DFT results

At the DFT-r2SCAN level, Ca4Zn3Ga intermetallic in R-3m shows a Ca 3d contribution to N(EF) in states per eV per Ca atom of 0.62, a Zn 3d contribution to N(EF) in states per eV per Zn atom of 0.006, a Ga 4s contribution to N(EF) in states per eV per Ga atom of 0.025 and a Ga 4p contribution to N(EF) in states per eV per Ga atom of 0.66.